## Li2LaBO4 [No. 121]
DFT (r2SCAN) results
magnetization M: 0.00 μB/atom

## ordered Ba0.5Sr0.5TcO3 [No. 123]
hybrid DFT (HSE06) results
magnetization M: 0.00 μB/atom

## Fe2O(PO4) [No. 15]
r2SCAN+U results
magnetization M: 0.00 μB/atom

## MoCrBH [No. 127]
DFT (r2SCAN) results
magnetization M: 0.00 μB/atom

## MnScO4 [I41/amd]
r2SCAN+U results
magnetization M: 0.00 μB/atom

## L21 YCu2In
DFT-PBE results
magnetization M: 0.00 μB/atom

## Y2Co12Ni5 [No. 160]
DFT-PBEsol results
magnetization M: 1.04 μB/atom

## ordered K0.5Na0.5VO3 [No. 15]
r2SCAN+rVV10 results
magnetization M: 0.00 μB/atom

## Nb2Rh6B [I4/mmm]
DFT (r2SCAN) results
magnetization M: 0.00 μB/atom

## K3Te7 [No. 12]
DFT (r2SCAN) results
magnetization M: 0.00 μB/atom

## Cu11O6 [No. 12]
DFT (r2SCAN) results
remark: the magnetic order is undecided
magnetization M: 0.03 μB/atom

## Bi2CoMnO6 [No. 146]
r2SCAN+U results
magnetization M: 0.60 μB/atom

## Mn2Fe2Se5 [No. 5]
DFT (r2SCAN) results
magnetization M: 0.00 μB/atom

## LaYO2I2 [P21/m]
HSE06+D3 results
magnetization M: 0.00 μB/atom

## NaBeAs [No. 194]
hybrid DFT (HSE06) results
magnetization M: 0.00 μB/atom

## PaO2I [Cmcm]
r2SCAN+rVV10 results
magnetization M: 0.00 μB/atom